| Crystal | Symmetry | System | Functional | Remark | Static relative permittivity |
|---|---|---|---|---|---|
| ordered Cu₂ZnSiSe₂.₅S₁.₅ | P1, No. 1 | [001], [100] shear strain component = +4.5% | r2SCAN meta-GGA | doubtful | 10 |